According to SevenNet-0+D3(BJ) (machine-learned potential), BeCd2Te3 in P3m1 (-1.2% biaxial strain in the (0001) plane) has an elastic strain energy of 1.836 meV/atom and a half-trace of the in-plane stress tensor (compression negative) of -0.817 GPa.
According to GGA-PBEsol, ZrZnSb2 in Amm2, orthorhombic (remark: doubtful) has a mean magnitude of the group velocity on the Fermi surface of 5.148 10⁵ m/s.